First-principles data

| Formula | Symmetry | Case | Theory | Minimum Fe–As interatomic distance in charge state 0 [Å] | Fe off-site displacement, q = 0 [Å] | Minimum Fe–As interatomic distance in charge state -1 [Å] | Fe off-site displacement, q = -1 [Å] |
|---|---|---|---|---|---|---|---|
| Al₃InAs₄ | P4̄3m, #215 | iron dopant on an aluminum site, ordered alloy | r2SCAN meta-GGA | 2.44 | 0.00 | 2.45 | 0.00 |